C18H10Te2 [P21/c]
functional: HSE06+D3(BJ)
wavenumber of the lowest-lying optical phonon at the Brillouin zone centre (negative if imaginary): 28.35 cm-1

FePt3Ni3 [R3m]
functional: EAM (force field)
wavenumber of the lowest-lying optical phonon at the Brillouin zone centre (negative if imaginary): 34.59 cm-1

La6UO12 [R-3], +1.5% biaxial strain in the (0001) plane, other dimensions held
functional: r²SCAN
wavenumber of the lowest-lying optical phonon at the Brillouin zone centre (negative if imaginary): 82.65 cm-1
⟨ε∞⟩: 4.261
n∞ (orientational average): 2.064
refractive index difference ne − no: -0.049

Fe3Pt2PdNi6 [Pmm2]
functional: EAM (force field)
wavenumber of the lowest-lying optical phonon at the Brillouin zone centre (negative if imaginary): 72.38 cm-1

CaYCo2Al [Imm2]
functional: HSE
remark: doubtful: it relaxed to a cell whose proportions differ from the given one's by over 8%
wavenumber of the lowest-lying optical phonon at the Brillouin zone centre (negative if imaginary): 115.7 cm-1

MnPtAu2 [P4/mmm]
functional: r²SCAN
remark: not the ground state
wavenumber of the lowest-lying optical phonon at the Brillouin zone centre (negative if imaginary): 89.85 cm-1

ScCN2F [Cmcm]
functional: SevenNet-0 (machine-learned potential)
wavenumber of the lowest-lying optical phonon at the Brillouin zone centre (negative if imaginary): 70.14 cm-1

In5P2As3 [I-4m2]
functional: GGA-PBEsol
wavenumber of the lowest-lying optical phonon at the Brillouin zone centre (negative if imaginary): 41.55 cm-1

Sc3CoGa3Ge2 [P-62m]
functional: GGA-PBEsol
wavenumber of the lowest-lying optical phonon at the Brillouin zone centre (negative if imaginary): 128.6 cm-1

Ga2B2P3Sb [R3m]
functional: PET-MAD-S 1.6 (machine-learned potential)
wavenumber of the lowest-lying optical phonon at the Brillouin zone centre (negative if imaginary): 69.37 cm-1

Si7GeSn6 [Imm2]
functional: MACE-MPA-0 (machine-learned potential)
wavenumber of the lowest-lying optical phonon at the Brillouin zone centre (negative if imaginary): 32.40 cm-1

TiRhCu2 [I4/mmm]
functional: MACE-MPA-0 (machine-learned potential)
wavenumber of the lowest-lying optical phonon at the Brillouin zone centre (negative if imaginary): 152.4 cm-1

Ru3RhNiAl5 [P4mm]
functional: GGA-PBEsol
wavenumber of the lowest-lying optical phonon at the Brillouin zone centre (negative if imaginary): 82.01 cm-1

TaNiAgAl [F-43m]
functional: vdW-DF3-opt1
wavenumber of the lowest-lying optical phonon at the Brillouin zone centre (negative if imaginary): 140.9 cm-1

HfNiSi3 [Cmmm]
functional: PET-OMat-S (machine-learned potential)
wavenumber of the lowest-lying optical phonon at the Brillouin zone centre (negative if imaginary): -41.43 cm-1

TiAg2Al [P4/mmm]
functional: HISS
wavenumber of the lowest-lying optical phonon at the Brillouin zone centre (negative if imaginary): 83.08 cm-1

MoNi5 [P-62m]
functional: EAM (force field)
wavenumber of the lowest-lying optical phonon at the Brillouin zone centre (negative if imaginary): 113.0 cm-1

Ta3W2 [C2/m]
functional: GGA-PBEsol
wavenumber of the lowest-lying optical phonon at the Brillouin zone centre (negative if imaginary): 112.1 cm-1

SnZn2SeTe2 [P3m1]
functional: PET-OMat-S (machine-learned potential)
wavenumber of the lowest-lying optical phonon at the Brillouin zone centre (negative if imaginary): 15.47 cm-1

Mg2FeH6 [Fm-3m], +6.75% shear strain between [110] and [001]
functional: MACE-MPA-0 (machine-learned potential)
wavenumber of the lowest-lying optical phonon at the Brillouin zone centre (negative if imaginary): 158.4 cm-1

AgCuBr6 [R-3]
functional: SevenNet-l3i5 (machine-learned potential)
remark: doubtful: it relaxed to a cell whose proportions differ from the given one's by over 8%
wavenumber of the lowest-lying optical phonon at the Brillouin zone centre (negative if imaginary): 22.63 cm-1

Pb3Sn2HgTe6 [C2/m]
functional: HSE
wavenumber of the lowest-lying optical phonon at the Brillouin zone centre (negative if imaginary): -29.90 cm-1

ZnAl4As4S [R3m]
functional: MACE-MPA-0 (machine-learned potential)
wavenumber of the lowest-lying optical phonon at the Brillouin zone centre (negative if imaginary): 50.40 cm-1

Ta2TiMo5 [I4/mmm]
functional: PET-MAD-S 1.6 (machine-learned potential)
wavenumber of the lowest-lying optical phonon at the Brillouin zone centre (negative if imaginary): 118.0 cm-1

Ni2SiGe [Fm-3m]
functional: GGA-PBEsol
wavenumber of the lowest-lying optical phonon at the Brillouin zone centre (negative if imaginary): 125.5 cm-1

HgZnSSe [R3m], +3% biaxial strain in the (0001) plane, other dimensions held
functional: GGA-PBEsol
wavenumber of the lowest-lying optical phonon at the Brillouin zone centre (negative if imaginary): 36.93 cm-1

Sr2Pd3AuBi4 [P-4m2]
functional: PET-MAD-S 1.6 (machine-learned potential)
wavenumber of the lowest-lying optical phonon at the Brillouin zone centre (negative if imaginary): -37.32 cm-1

Cs2ZrClBr5 [I4mm]
functional: PET-MAD-S 1.6 (machine-learned potential)
wavenumber of the lowest-lying optical phonon at the Brillouin zone centre (negative if imaginary): 24.11 cm-1

RhPt3 [Pm-3m], +2.4% biaxial strain in the (001) plane, other dimensions held
functional: r²SCAN
wavenumber of the lowest-lying optical phonon at the Brillouin zone centre (negative if imaginary): 108.8 cm-1

Ti5Pd2 [I4/mmm]
functional: PET-OMat-S (machine-learned potential)
wavenumber of the lowest-lying optical phonon at the Brillouin zone centre (negative if imaginary): 54.81 cm-1

Co2FeB2 [P4/mbm]
functional: GGA-PBEsol
wavenumber of the lowest-lying optical phonon at the Brillouin zone centre (negative if imaginary): 93.48 cm-1

HfMgTi2P2 [I4mm]
functional: GGA-PBEsol
wavenumber of the lowest-lying optical phonon at the Brillouin zone centre (negative if imaginary): 114.9 cm-1